Calculated properties

r2SCAN meta-GGA predicts that Ca2AuSi3 (space group No. 69) has a shear modulus of 54.5 GPa, an E-modulus of 132 GPa, a Poisson's coefficient ν of 0.21, a theoretical density of 4.71 g/cm3, a bulk modulus B of 70.1 GPa and a universal anisotropy index (5G_V/GR + KV/KR − 6) of 0.98.

r2SCAN+rVV10 predicts that C2H8Br3CuNO (space group No. 2) has a shear modulus of 7.2 GPa, an E-modulus of 18.9 GPa, a Poisson's coefficient ν of 0.32, a theoretical density of 3.01 g/cm3, a bulk modulus B of 16.2 GPa and a universal anisotropy index (5G_V/GR + KV/KR − 6) of 2.3.

r2SCAN meta-GGA gives Ba4Rh3ZrO12 (space group No. 166) a shear modulus of 49.5 GPa, an E-modulus of 132 GPa, a Poisson's coefficient ν of 0.33, a theoretical density of 6.79 g/cm3, a bulk modulus B of 129 GPa and a universal anisotropy index (5G_V/GR + KV/KR − 6) of 0.78.

r2SCAN+rVV10 gives Sr2AlGeP (space group No. 11) a shear modulus of 23.6 GPa, an E-modulus of 58.9 GPa, a Poisson's coefficient ν of 0.25, a theoretical density of 3.58 g/cm3, a bulk modulus B of 37.9 GPa and a universal anisotropy index (5G_V/GR + KV/KR − 6) of 0.54.

r2SCAN meta-GGA predicts that Ti2AuN (space group No. 63) has a shear modulus of 77.6 GPa, an E-modulus of 205 GPa, a Poisson's coefficient ν of 0.32, a theoretical density of 9.60 g/cm3, a bulk modulus B of 187 GPa and a universal anisotropy index (5G_V/GR + KV/KR − 6) of 1.5.

r2SCAN meta-GGA gives ScMo2B2 (space group No. 127) a shear modulus of 173 GPa, an E-modulus of 415 GPa, a Poisson's coefficient ν of 0.20, a theoretical density of 7.22 g/cm3, a bulk modulus B of 229 GPa and a universal anisotropy index (5G_V/GR + KV/KR − 6) of 0.03.

r2SCAN meta-GGA predicts that MnTi2S4 (space group No. 12) has a shear modulus of 47.0 GPa, an E-modulus of 115 GPa, a Poisson's coefficient ν of 0.23, a theoretical density of 3.73 g/cm3, a bulk modulus B of 69.7 GPa and a universal anisotropy index (5G_V/GR + KV/KR − 6) of 0.22.

r2SCAN meta-GGA gives MgZrZn3 (space group No. 63) a shear modulus of 45.6 GPa, an E-modulus of 116 GPa, a Poisson's coefficient ν of 0.27, a theoretical density of 5.98 g/cm3, a bulk modulus B of 85.1 GPa and a universal anisotropy index (5G_V/GR + KV/KR − 6) of 0.85.

r2SCAN meta-GGA gives LaMn4Si2 (space group No. 136) a shear modulus of 63.7 GPa, an E-modulus of 151 GPa, a Poisson's coefficient ν of 0.19, a theoretical density of 5.66 g/cm3, a bulk modulus B of 80.2 GPa and a universal anisotropy index (5G_V/GR + KV/KR − 6) of 0.28.

r2SCAN+rVV10 predicts that C11H11NO2 (space group P21) has a shear modulus of 6.7 GPa, an E-modulus of 17.1 GPa, a Poisson's coefficient ν of 0.28, a theoretical density of 1.43 g/cm3, a bulk modulus B of 13.0 GPa and a universal anisotropy index (5G_V/GR + KV/KR − 6) of 1.2.

r2SCAN meta-GGA predicts that CuScZrSe4 (space group No. 74) has a shear modulus of 29.4 GPa, an E-modulus of 77.7 GPa, a Poisson's coefficient ν of 0.32, a theoretical density of 5.25 g/cm3, a bulk modulus B of 71.8 GPa and a universal anisotropy index (5G_V/GR + KV/KR − 6) of 0.30.

r2SCAN meta-GGA gives Pd2PtSb (space group P4/mmm) a shear modulus of 34.3 GPa, an E-modulus of 96.7 GPa, a Poisson's coefficient ν of 0.41, a theoretical density of 13.4 g/cm3, a bulk modulus B of 176 GPa and a universal anisotropy index (5G_V/GR + KV/KR − 6) of 0.13.